Calculated properties

Compound & Space group & Case & Theory & Remark & Result \\
\hline
magnesium aluminum oxide spinel & - & N dopant on an O site (N_O) & DD-RSH-CAM & this method missed its lab check on levels & zero phonon line (electron capture at charge 0) 4.96 eV; relaxation energy (electron capture at charge 0) 1.54 eV; mean phonon energy (electron capture at charge 0) 80 meV; lower bound on the Huang Rhys factor (electron capture at charge 0) 19.1; classical barrier to nonradiative capture (electron capture at charge 0) 1.91 eV; emission peak if radiative (electron capture at charge 0) 3.43 eV \\
hafnium zirconate & P2₁ & Cu interstitial (Cuᵢ), an ordered alloy & DD-RSH-CAM & a lower state may be missing; the carriers may be the host's own; this method missed its lab check on levels & zero phonon line (hole capture at charge +1) 3.54 eV; relaxation energy (hole capture at charge +1) 1.40 eV; mean phonon energy (hole capture at charge +1) 63 meV; lower bound on the Huang Rhys factor (hole capture at charge +1) 22.3; classical barrier to nonradiative capture (hole capture at charge +1) 0.82 eV; emission peak if radiative (hole capture at charge +1) 2.14 eV \\
ZrO2 & Pca21 & interstitial Mn & HSE & a lower state may be missing; this method missed its lab check on levels & zero phonon line (electron capture at charge +3) 2.97 eV; relaxation energy (electron capture at charge +3) 1.54 eV; mean phonon energy (electron capture at charge +3) 75 meV; lower bound on the Huang Rhys factor (electron capture at charge +3) 20.4; classical barrier to nonradiative capture (electron capture at charge +3) 0.33 eV; emission peak if radiative (electron capture at charge +3) 1.43 eV \\
4H-SiC & P63mc & Mg on Si's site, on the 2a site with 4 C neighbours at a mean 1.88 Å & HSE & a lower state may be missing & zero phonon line (electron capture at charge -1) 1.94 eV; relaxation energy (electron capture at charge -1) 0.40 eV; mean phonon energy (electron capture at charge -1) 82 meV; lower bound on the Huang Rhys factor (electron capture at charge -1) 4.8; classical barrier to nonradiative capture (electron capture at charge -1) 1.50 eV; emission peak if radiative (electron capture at charge -1) 1.54 eV \\
rhombohedral yttrium oxide fluoride & R3̄m & B dopant on a F site (B_F) & r2SCAN with HSE06 band edges & - & zero phonon line (hole capture at charge +2) 3.71 eV; relaxation energy (hole capture at charge +2) 2.09 eV; mean phonon energy (hole capture at charge +2) 67 meV; classical barrier to nonradiative capture (hole capture at charge +2) 0.31 eV; emission width at 300 K (hole capture at charge +2) 0.95 eV \\
bixbyite indium sesquioxide & Ia3̄ & Mo dopant on an In site (Mo_In), on the 24d site with 6 O neighbours at a mean 2.19 Å & DD-RSH-CAM & a lower state may be missing & zero phonon line (hole capture at charge +2) 2.19 eV; relaxation energy (hole capture at charge +2) 1.03 eV; mean phonon energy (hole capture at charge +2) 75 meV; lower bound on the Huang Rhys factor (hole capture at charge +2) 13.6; classical barrier to nonradiative capture (hole capture at charge +2) 0.33 eV; emission peak if radiative (hole capture at charge +2) 1.17 eV \\
InAl7N8 & Cm & Zr on Al's site, an ordered alloy, on the 4b site with 4 N neighbours at a mean 1.90 Å & r2SCAN with HSE06 band edges + a polaron self-interaction correction & this method missed its lab check on levels & zero phonon line (hole capture at charge 0) 3.89 eV; relaxation energy (hole capture at charge 0) 0.77 eV; mean phonon energy (hole capture at charge 0) 73 meV; lower bound on the Huang Rhys factor (hole capture at charge 0) 10.7; classical barrier to nonradiative capture (hole capture at charge 0) 3.13 eV; emission width at 300 K (hole capture at charge 0) 0.59 eV \\
lead zirconate titanate 50/50 & R3m & S dopant on an O site (S_O), on the 9b site with 1 Ti + 1 Zr neighbours at a mean 2.05 Å & r2SCAN with HSE06 band edges & an unsure finite-size correction & zero phonon line (electron capture at charge +6) 2.48 eV; relaxation energy (electron capture at charge +6) 0.58 eV; mean phonon energy (electron capture at charge +6) 60 meV; lower bound on the Huang Rhys factor (electron capture at charge +6) 9.6; classical barrier to nonradiative capture (electron capture at charge +6) 1.57 eV; emission width at 300 K (electron capture at charge +6) 0.48 eV \\
o-hafnium dioxide & Pca2₁ & Cr dopant on a Hf site (Cr_Hf) & r2SCAN with HSE06 band edges & this method missed its lab check on levels & zero phonon line (electron capture at charge 0) 4.12 eV; relaxation energy (electron capture at charge 0) 1.18 eV; mean phonon energy (electron capture at charge 0) 71 meV; lower bound on the Huang Rhys factor (electron capture at charge 0) 16.8; classical barrier to nonradiative capture (electron capture at charge 0) 1.81 eV; emission width at 300 K (electron capture at charge 0) 0.73 eV \\
calcium difluoride & Fm3̄m & Ga dopant on a Ca site (Ga_Ca) & r2SCAN with HSE06 band edges & this method missed its lab check on levels & zero phonon line (hole capture at charge -1) 5.41 eV; relaxation energy (hole capture at charge -1) 2.06 eV; mean phonon energy (hole capture at charge -1) 39 meV; lower bound on the Huang Rhys factor (hole capture at charge -1) 52.6; classical barrier to nonradiative capture (hole capture at charge -1) 1.36 eV; emission width at 300 K (hole capture at charge -1) 0.84 eV \\
gallium(III) phosphide & - & Ti interstitial (Tiᵢ) & DD-RSH-CAM & a lower state may be missing; this method missed its lab check on levels & zero phonon line (electron capture at charge +2) 1.44 eV; relaxation energy (electron capture at charge +2) 0.13 eV; mean phonon energy (electron capture at charge +2) 32 meV; lower bound on the Huang Rhys factor (electron capture at charge +2) 4.1; classical barrier to nonradiative capture (electron capture at charge +2) 3.22 eV; emission peak if radiative (electron capture at charge +2) 1.31 eV \\
α-aluminum trifluoride & R3̄c & Sn dopant on an Al site (Sn_Al) & HSE & this method missed its lab check on levels & zero phonon line (hole capture at charge 0) 6.51 eV; relaxation energy (hole capture at charge 0) 2.17 eV; mean phonon energy (hole capture at charge 0) 73 meV; lower bound on the Huang Rhys factor (hole capture at charge 0) 29.9; classical barrier to nonradiative capture (hole capture at charge 0) 2.18 eV; emission peak if radiative (hole capture at charge 0) 4.34 eV \\
α-trisilicon tetranitride & - & Ag dopant on a Si site (Ag_Si), on the 6c site with 4 N neighbours at a mean 1.74 Å & HSE & - & zero phonon line (hole capture at charge -3) 3.42 eV; relaxation energy (hole capture at charge -3) 0.95 eV; mean phonon energy (hole capture at charge -3) 67 meV; classical barrier to nonradiative capture (hole capture at charge -3) 1.62 eV; emission peak if radiative (hole capture at charge -3) 2.48 eV; emission width at 300 K (hole capture at charge -3) 0.64 eV \\
LiNbO3-type lithium metatantalate & - & Na interstitial (Naᵢ) & r2SCAN with HSE06 band edges & a lower state may be missing; the guest may have taken a host atom's site & zero phonon line (hole capture at charge 0) 5.09 eV; relaxation energy (hole capture at charge 0) 1.28 eV; mean phonon energy (hole capture at charge 0) 101 meV; lower bound on the Huang Rhys factor (hole capture at charge 0) 12.7; classical barrier to nonradiative capture (hole capture at charge 0) 2.82 eV; emission width at 300 K (hole capture at charge 0) 0.87 eV \\
zinc(II) oxide & - & Sb dopant on a Zn site (Sb_Zn) & r2SCAN with HSE06 band edges & - & zero phonon line (hole capture at charge +1) 1.32 eV; relaxation energy (hole capture at charge +1) 0.64 eV; mean phonon energy (hole capture at charge +1) 54 meV; lower bound on the Huang Rhys factor (hole capture at charge +1) 11.9; classical barrier to nonradiative capture (hole capture at charge +1) 0.18 eV; emission width at 300 K (hole capture at charge +1) 0.50 eV \\
zinc-blende GeSi & - & Ca dopant on a Ge site (Ca_Ge) & r2SCAN with HSE06 band edges & not converged with the cell's size & zero phonon line (hole capture at charge -2) 0.69 eV \\
2H-molybdenum(IV) selenide & - & Al dopant on a Mo site (Al_Mo) & HSE & not checked against measurements & zero phonon line (electron capture at charge 0) 0.89 eV; relaxation energy (electron capture at charge 0) 0.03 eV; emission peak if radiative (electron capture at charge 0) 0.87 eV; emission width at 300 K (electron capture at charge 0) 0.09 eV \\
zinc(II) selenide & - & Ta interstitial (Taᵢ) & r2SCAN with HSE06 band edges & a lower state may be missing & zero phonon line (hole capture at charge +1) 1.93 eV; relaxation energy (hole capture at charge +1) 0.43 eV; mean phonon energy (hole capture at charge +1) 20 meV; lower bound on the Huang Rhys factor (hole capture at charge +1) 21.9; classical barrier to nonradiative capture (hole capture at charge +1) 1.31 eV; emission width at 300 K (hole capture at charge +1) 0.36 eV \\
indium(III) phosphide & - & Ir dopant on an In site (Ir_In) & r2SCAN+rVV10 with HSE06 band edges & - & zero phonon line (hole capture at charge 0) 0.78 eV; relaxation energy (hole capture at charge 0) 0.20 eV; mean phonon energy (hole capture at charge 0) 24 meV; lower bound on the Huang Rhys factor (hole capture at charge 0) 8.1; classical barrier to nonradiative capture (hole capture at charge 0) 0.43 eV; emission width at 300 K (hole capture at charge 0) 0.25 eV \\
α-antimony tritelluride & - & Ru interstitial (Ruᵢ) & r2SCAN+rVV10 with HSE06 band edges & an unsure finite-size correction; a lower state may be missing; this method missed its lab check on levels & zero phonon line (electron capture at charge +1) 0.22 eV; relaxation energy (electron capture at charge +1) 0.03 eV; emission width at 300 K (electron capture at charge +1) 0.09 eV \\
elemental silicon & - & Ta interstitial (Taᵢ) & HSE & a lower state may be missing; a charge may not be stable; this method missed its lab check on levels & zero phonon line (electron capture at charge +1) 0.59 eV; relaxation energy (electron capture at charge +1) 0.12 eV; mean phonon energy (electron capture at charge +1) 32 meV; lower bound on the Huang Rhys factor (electron capture at charge +1) 3.8; classical barrier to nonradiative capture (electron capture at charge +1) 0.45 eV; emission peak if radiative (electron capture at charge +1) 0.47 eV \\
rhombohedral barium titanium oxide & - & As dopant on an O site (As_O) & DD-RSH-CAM & a charge may not be stable; this method missed its lab check on levels & zero phonon line (hole capture at charge -1) 3.51 eV; relaxation energy (hole capture at charge -1) 0.74 eV; mean phonon energy (hole capture at charge -1) 66 meV; lower bound on the Huang Rhys factor (hole capture at charge -1) 11.2; classical barrier to nonradiative capture (hole capture at charge -1) 2.58 eV; emission peak if radiative (hole capture at charge -1) 2.77 eV \\
ferroelectric LN & - & W dopant on a Li site (W_Li) & r2SCAN with HSE06 band edges & an unsure finite-size correction & zero phonon line (hole capture at charge +4) 3.35 eV; relaxation energy (hole capture at charge +4) 0.99 eV; mean phonon energy (hole capture at charge +4) 78 meV; lower bound on the Huang Rhys factor (hole capture at charge +4) 12.7; classical barrier to nonradiative capture (hole capture at charge +4) 1.39 eV; emission width at 300 K (hole capture at charge +4) 0.69 eV \\
gallium(III) nitride & - & Ti interstitial (Tiᵢ) & r2SCAN with HSE06 band edges & a lower state may be missing; an unsure finite-size correction & zero phonon line (hole capture at charge +2) 1.89 eV; relaxation energy (hole capture at charge +2) 0.83 eV; mean phonon energy (hole capture at charge +2) 61 meV; classical barrier to nonradiative capture (hole capture at charge +2) 0.34 eV; emission width at 300 K (hole capture at charge +2) 0.58 eV \\